Simulation summary

Task: estimate the r2SCAN result for the (100) surface of scandium(III) telluride (Sc2Te3) (No. 70) (film 4.1 angstroms in thickness).
Answer: calculated smallest valence-to-conduction band gap at the same k-point 1.058 eV

Task: estimate the HISS+SOC result for the (100) surface of BaSrSi (Pnma) (12.6 Å film).
Answer: calculated smallest valence-to-conduction band gap at the same k-point 0.475 eV

Task: estimate the HSE06 result for the (100) surface of SrB2C2 (No. 140) (film 10.8 angstroms in thickness).
Answer: calculated smallest valence-to-conduction band gap at the same k-point 2.160 eV

Task: estimate the HISS+SOC result for Fr2PdH6 (No. 225).
Answer: calculated smallest valence-to-conduction band gap at the same k-point 4.666 eV and harmonic mean of the directional hole effective masses 1.285 m_0